optB88-vdW gives tetragonal Y₂TeSe in P4mm a heat of formation of -1.58 eV atom⁻¹. r2SCAN predicts that cubic GeSi₇ in P-43m (uniaxially strained by +2.4% along [111]) has a unit-cell parameter a of 5.495 Å, a ρ of 2.695 g/cm³, an avg. NN distance r_NN of 2.368 Å, a min. Si–1NN distance of 2.363 Å, a longest Si bond length in the first coordination shell of 2.426 Å and a mean ε_trans of -0.372 %.